compound, space group, functional, calculated band gap with spin-orbit coupling [eV]
NiRh2Ir2, Immm, r2SCAN, 0.00
HgAsP, Cm, HSE06, 0.00
Cs4Ac3BiS8, R-3m, HSE06, 2.81
VFeSb, F-43m, r2SCAN, 0.00
Ba3In2Sn3, Cmcm, HSE06, 0.00
La2Pt2Ag, P4/mbm, r2SCAN, 0.00
Ba2PtIn3, Cm, r2SCAN, 0.00
Au4In2Sn, R-3m, r2SCAN, 0.00
Ba3Sb2, I-42d, HSE06, 0.45
CoRhPt, C2/m, r2SCAN, 0.00
Ta2CoAs, P2_1/m, r2SCAN, 0.00
Ni4Pt5Ag, P4/mmm, r2SCAN, 0.00
MnPtCuZn, F-43m, r2SCAN, 0.00
Hf2RhSi2, P4/mbm, r2SCAN, 0.00
InSnSb, P3m1, HSE06, 0.00
Pd6Pt2Bi, C2/m, r2SCAN, 0.00
Bi2HgNpO8, Cmmm, r2SCAN, 0.00
Zr5Ge2Te2, Cmce, r2SCAN, 0.00
Sr8As3PBr4, R-3m, HSE06, 2.02
BaPd2Bi2, P4/nmm, r2SCAN+rVV10, 0.00
Hf4C2TeS, P-6m2, r2SCAN, 0.00
Sr2CuAu3As4, P-4m2, HSE06, 0.00
CaCdSn, P-62m, r2SCAN, 0.00
BiAlRhO6, P-31c, r2SCAN, 0.00
ZrAu4Al2, Pnma, r2SCAN, 0.00
La2Pt7, R-3m, r2SCAN, 0.00
MnTaSe4, P2/m, r2SCAN+rVV10, 0.00
Ca2Sn2Bi3, C2/m, r2SCAN+rVV10, 0.00
NiSn2Te2F2, P-4m2, r2SCAN, 0.00
Ba5Pd2Sn, I4/mcm, r2SCAN, 0.00
Rb3K2TeO6, C2/m, r2SCAN, 0.00
Y2HfCu4Ge4, Immm, r2SCAN, 0.00